Simulation summary

CCSD(T)//ωB97X-D3(BJ) predicts that the gas-phase ion-pair formation e⁻ + PbOCl2 → PbOCl⁺ (rearranged) + Cl⁻ + e⁻ (remark: not checked against measurements) has a thermodynamic threshold energy at 0 K of 6.52 eV.
LAK on r²SCAN geometries predicts that the monoclinic β polymorph of Ga2O3 (C2/m) with Ga-site Mo doping (site fraction 4.17%, dopant density 1.6×10²¹/cm³) (neutral dopant in a periodic supercell, site coordinated by 6 O, undoped r2SCAN lattice parameters, without SOC) (remark: not checked against measurements) has a mean energy of the majority-spin Mo d level in the conduction band (above the valence band edge) of 6.83 eV, a bottom of the majority-spin Mo d level in the conduction band (above the valence band edge) of 6.48 eV, a top of the majority-spin Mo d level in the conduction band (above the valence band edge) of 7.50 eV, a filling of the majority-spin Mo d level in the conduction band of 0.0 % and a share on Mo of the majority-spin Mo d level in the conduction band of 36 %.
r²SCAN+rVV10 predicts that the reaction O-H* + Ru(EtCp)2 → O-Ru(EtCp)* + EtCpH (Ru(EtCp)2 = bis(ethylcyclopentadienyl)ruthenium) at a full inhibitor layer of (diethylamino)trimethylsilane (bound by SiMe3(NEt2) + H* → SiC3H9* + C4H11N; 0.7 per nm²) on methylated a-SiO2 representing SiOCH, with surface densities of 2.8 nm⁻² for Si-CH3 and 1.4 nm⁻² for OH (in-plane cell area 1.45 nm²) (remark: not checked against measurements; one patch of a glass that a learned potential made; the slab may have a lower form) has an apparent barrier (transition state vs. separated reactants) of 1.80 eV, an E_TS − E_IS, with the adsorbed state as initial state (IS) of 2.56 eV, a shift of the transition-state energy by the inhibitor, inhibited less uninhibited surface, each at its best site of 0.61 eV, an energy change of reaction from isolated reactants to adsorbed products of 0.96 eV and a reaction energy including product desorption, relative to the separated reactants of 2.38 eV.
DFT-r2SCAN predicts that a Zn atom (neighbours O at 1.85, 1.89 and 1.93 Å; nearest metal Ga at 3.00 Å; 3.32 Å from the defect) at an O vacancy (charge +2; the missing O was bonded to 1 Ga and 2 Zn; nearest metals Zn at 1.9 Å, Ga at 2.1 Å, Zn at 2.6 Å, Zn at 2.8 Å and Zn at 3.3 Å) in amorphous-phase InGaZnO4 (remark: not checked against measurements; a learned potential made the glass; without the cell's charged background, about 0.2 eV higher per unit of positive charge; with the core hole its sign may differ) has an initial-state contribution to the Zn 1s binding energy shift from the average over Zn atoms in the defect-free film of 0.49 eV and a Zn 1s binding energy shift without final-state effects, relative to the same atom in the absence of the defect of 0.88 eV.